First-principles data

An In atom (bonded to 4 O at 1.99 to 2.14 Å) in a-InGaZnO4 (low density, 5.24 g/cc) (melt-quench model no. 3, without defects) was studied in HSE06 on r2SCAN geometries (remark: such values missed their lab check, which had only other elements; a learned potential made the glass), where its quadrupole coupling C_Q of ¹¹⁵In equals -316 MHz.